Simulation summary

Task: estimate the r²SCAN result for NiSi2 (Fm-3m) (fluorite-type structure, in shear on (111) along [11-2], other stresses relaxed).
Answer: shear force per unit deformed area at 1.4% shear strain 0.56 GPa, shear force per unit deformed area at 3.5% shear strain 1.35 GPa, shear force per unit deformed area at 7% shear strain 2.72 GPa, shear force per unit deformed area at 10.5% shear strain 4.34 GPa, shear force per unit deformed area at 14% shear strain 6.42 GPa and shear force per unit deformed area at 17.5% shear strain 9.34 GPa

Task: estimate the RPBE result for cubic NbN (Fm-3m, #225) (under a constant hydrostatic tension of 2 GPa, in shear on (110) along [1-10], other stresses relaxed, stress and strain counted from the hydrostatic state) (remark: in r2SCAN the structure is unstable, or nearly so, even before it's strained).
Answer: shear force per unit deformed area at 1.4% shear strain 3.32 GPa, shear force per unit deformed area at 3.5% shear strain 7.72 GPa, shear force per unit deformed area at 7% shear strain 14.0 GPa, shear force per unit deformed area at 10.5% shear strain 18.3 GPa, shear force per unit deformed area at 14% shear strain 20.2 GPa and shear force per unit deformed area at 17.5% shear strain 20.6 GPa

Task: estimate the GGA-PBEsol result for cubic Mo3Al (Pm-3n, #223) (Cr3Si-type structure, in shear on (001) along [110], other stresses relaxed).
Answer: shear force per unit deformed area at 1.4% shear strain 1.56 GPa, shear force per unit deformed area at 3.5% shear strain 3.89 GPa, shear force per unit deformed area at 7% shear strain 7.66 GPa, shear force per unit deformed area at 10.5% shear strain 11.2 GPa, shear force per unit deformed area at 14% shear strain 14.5 GPa and shear force per unit deformed area at 17.5% shear strain 17.3 GPa

Q: What does GGA-PBEsol give for AlAs (F-43m) (under a constant hydrostatic pressure of 4 GPa, in shear on (111) along [11-2], other stresses relaxed, stress and strain counted from the hydrostatic state)?
A: The shear force per unit deformed area at 1.4% shear strain is 0.43 GPa, the shear force per unit deformed area at 3.5% shear strain is 1.01 GPa, the shear force per unit deformed area at 7% shear strain is 1.86 GPa, the shear force per unit deformed area at 10.5% shear strain is 2.55 GPa, the shear force per unit deformed area at 14% shear strain is 3.08 GPa and the shear force per unit deformed area at 17.5% shear strain is 3.49 GPa.

Task: estimate the GGA-PBEsol result for cubic InSb (F-43m, #216) (in shear on (111) along [1-10], other stresses relaxed).
Answer: shear force per unit deformed area at 21% shear strain 2.58 GPa, shear force per unit deformed area at 24.5% shear strain 2.67 GPa and shear force per unit deformed area at 28% shear strain 2.61 GPa

Task: estimate the r²SCAN result for cubic RuSi (Pm-3m, #221) (in shear on (123) along [-1-11], other stresses relaxed) (remark: past the first instability in r2SCAN).
Answer: shear force per unit deformed area at 17.5% shear strain 19.0 GPa, shear force per unit deformed area at 21% shear strain 19.0 GPa and shear force per unit deformed area at 24.5% shear strain 18.6 GPa

Q: What does r²SCAN give for cubic AlN (F-43m, #216) (in shear on (111) along [-1-12], other stresses relaxed) (remark: past the first instability in r2SCAN)?
A: The shear force per unit deformed area at 42% shear strain is 34.7 GPa.

Task: estimate the r²SCAN result for cubic BAs (F-43m, #216) (in shear on (001) along [110], other stresses relaxed).
Answer: shear force per unit deformed area at 1.4% shear strain 2.19 GPa, shear force per unit deformed area at 3.5% shear strain 5.46 GPa, shear force per unit deformed area at 7% shear strain 10.7 GPa, shear force per unit deformed area at 10.5% shear strain 15.8 GPa, shear force per unit deformed area at 14% shear strain 20.3 GPa and shear force per unit deformed area at 17.5% shear strain 24.2 GPa